formula	symmetry	functional	magnetic moment per atom [Bohr magnetons per atom]
LiDySe<sub>2</sub>	R-3m, rhombohedral	PBEsol+SOC	1.23
ZnReF<sub>6</sub>	R-3, rhombohedral	hybrid DFT (HSE06)	0.38